Computed values

compound; system; method; remark; result
O vacancy close to the o-Hf0.5Zr0.5O2(100)/a-Al2O3 heterointerface; 5.9 Å into the orthorhombic Hf0.5Zr0.5O2 from interface 1, total charge 0, reaction: among the atoms of the O vacancy + H2, a step that breaks Zr-H and Hf-H and forms Hf-H; HISS; "one path at one site in one model; the start was held apart, and is no minimum; not checked against measurements"; energy of the initial state relative to the neutral site alone and H2 in the gas -0.33 eV
O vacancy near the amorphous HfO2/amorphous SiO2 interface (model 2); 5.4 Å into the amorphous HfO2 from interface 1, total charge 0, reaction: among the atoms of the O vacancy + H2, a step that breaks Hf-H, Hf-H, Hf-H and Hf-O and forms Hf-H, Hf-H, Hf-O, Hf-H and Hf-O; RPBE; "one path at one site in one model; not checked against measurements"; "energy of the initial state relative to the neutral site alone and H2 in the gas -0.95 eV; energy of the final state relative to the neutral site alone and H2 in the gas -0.93 eV"
an O vacancy near the interface of SiO2 on relaxed Si0.25Ge0.75(001); 0.1 Å into the Si0.25Ge0.75 from interface 1, total charge 0, reaction: Si-Si + H2 → Si-H + H-Si; RPBE; "one path at one site in one model; may include a change elsewhere in the stack; the reactants have a lower arrangement; not checked against measurements"; energy of the initial state relative to the neutral site alone and H2 in the gas 0.49 eV
regular Hf-O bond near the interface of HfO2 on GaAs(110); 1.8 Å into the amorphous HfO2 from interface 1, the upper (110) face of GaAs against HfO2, total charge 0, reaction: Hf-O + H2 → Hf-H + H-O; r2SCAN+rVV10; "one path at one site in one model; the reactants have a lower arrangement; not checked against measurements"; energy of the initial state relative to the neutral site alone and H2 in the gas 0.39 eV
intact Si–O bond near the interface between Al2O3 and 4H-SiC(0001); 0.0 Å into the amorphous Al2O3 from interface 1, the Si face, (0001), of 4H-SiC against Al2O3, total charge 0, reaction: Si-O + H2 → Si-H + H-O; HISS; "one path at one site in one model; not checked against measurements"; "energy of the initial state relative to the neutral site alone and H2 in the gas 0.56 eV; energy of the transition state relative to the neutral site alone and H2 in the gas 3.04 eV; energy of the final state relative to the neutral site alone and H2 in the gas 1.70 eV"
normally bonded Si-Si pair near the interface between SiO2 and the (001) face of Si0.75Ge0.25 constrained to the Si in-plane lattice parameter; 1.5 Å into the Si0.75Ge0.25 from interface 1, total charge 0, reaction: Si-Si + H2 → Si-H + H-Si; HISS; "one path at one site in one model; not checked against measurements"; "energy of the initial state relative to the neutral site alone and H2 in the gas 1.24 eV; energy of the transition state relative to the neutral site alone and H2 in the gas 2.48 eV; energy of the final state relative to the neutral site alone and H2 in the gas 0.83 eV"
O-vacancy defect near the interface of an amorphous La2O3 film on amorphous SiO2; 1.2 Å into the amorphous SiO2 from interface 1, total charge 0, reaction: Si-Si + H2 → Si-H + H-Si; r2SCAN; "one path at one site in one model; may include a change elsewhere in the stack; not checked against measurements"; "energy of the initial state relative to the neutral site alone and H2 in the gas -0.02 eV; energy of the transition state relative to the neutral site alone and H2 in the gas 2.15 eV; energy of the final state relative to the neutral site alone and H2 in the gas -0.41 eV"
near-interface Zn-O bond in amorphous Al2O3/ZnO(11-20); 0.1 Å into the ZnO from interface 1, total charge 0, reaction: Zn-O + H2 → Zn-H + H-O; HSE06; "one path at one site in one model; the reactants have a lower arrangement; not checked against measurements"; energy of the initial state relative to the neutral site alone and H2 in the gas 2.36 eV